BH3* → BH2* + H* on Mo(110) precovered with 7.1 F/nm², lateral cell area: 1.12 nm²
functional: r2SCAN+rVV10//rev-vdW-DF2
remark: the same calculation in rev-vdW-DF2 missed its lab check on clean surfaces' barriers; the layer rearranges into a higher form than its reference, and a lower one may exist
activation barrier from the adsorbed reactant: 0.10 eV
reverse activation barrier from the separately adsorbed products: 0.44 eV
energy of the transition state less that on the clean surface, both relative to the gas: 0.14 eV

dissociation step *CHNH2 → *NH2 + *CH on the (10-11) facet of Ru
functional: rev-vdW-DF2
remark: this method missed its lab check
activation barrier from the adsorbed reactant: 0.90 eV